An O atom (bonded to N) of intact adsorbed N2O on clean (111) surface of rhodium (surface coverage 1.01 nm⁻²) was studied in PBEsol ΔSCF on r²SCAN+rVV10 geometries (remark: at best metastable, as a reacted form is lower), where its O 1s binding energy (referenced to the Fermi level, calibrated to one measured line) equals 530.73 eV.
Within B2GP-PLYP-D3(BJ)//ωB97X-D3(BJ), the gas-phase dissociative ionization e⁻ + SeMe(SiH3) → SeMe + SiH3⁺ + 2 e⁻ (remark: not checked against measurements) is found to have a thermochemical reaction threshold ΔE(0 K) of 11.11 eV.
Within HSE06 on r²SCAN geometries, an O atom (bonded to 2 In and 2 Zn; 3.39 Å from the defect) at an O vacancy holding one H (charge -1; as H on metal; the missing O was bonded to 4 Zn; nearest metals Zn at 1.3 Å, Zn at 1.7 Å, Zn at 1.7 Å, Zn at 2.8 Å and In at 3.3 Å) in In-Zn-O in the amorphous phase (In:Zn at. ratio 1:3) (remark: such values missed their lab check; a learned potential made the glass; it may ionize in a larger cell; metals trap two of the electrons, and in HSE06 such forms are almost never as stable as charge +1; includes a lasting rearrangement of the glass) is found to have a nuclear quadrupole coupling constant C_Q of ¹⁷O of -1.48 MHz.
A Zn atom (bonded to 4 O; 2.73 Å from the defect) at interstitial H (charge +1; as a hydroxyl; nearest metals Zn at 2.5 Å, Zn at 2.5 Å, Zn at 2.6 Å, Zn at 2.7 Å and Ga at 3.2 Å) in amorphous multicomponent oxide with In, Ga and Zn cations in a mole ratio of 1:1:4 was studied in HSE06 on r²SCAN geometries (remark: such values missed their lab check; a learned potential made the glass), where its ⁶⁷Zn quadrupole coupling C_Q (eQV_zz/h) equals -21.7 MHz.